DFT results

| Formula | Case | Theory | Remark | Arrhenius Ea of the reaction from the adsorbed state at 250 °C [eV] | log10 of the surface reaction rate constant relative to the adsorbed state, k in s⁻¹, T = 250 °C | log10 γ (γ = reaction probability per collision) at 250 °C |
|---|---|---|---|---|---|---|
| a-SiO₂ with an OH site density of 4.1 sites/nm² | reaction O-H* + Hf(MeCp)2Me2 → O-Hf(MeCp)2Me* + CH4 (Hf(MeCp)2Me2 = dimethylbis(methylcyclopentadienyl)hafnium) at a full inhibitor layer of (dimethylamino)trimethylsilane (bound by SiMe3(NMe2) + H* → SiC3H9* + C2H7N; 2.8 per nm²), lateral cell area 1.45 nm², under 10 Pa of gas | transition-state theory on ωB97M-V//r2SCAN+rVV10 | not checked against measurements; from a constrained structure, not a true saddle; one patch of a glass that a learned potential made; the slab has a lower form; with estimated vibrations | 2.22 | -9.2 | -21.5 |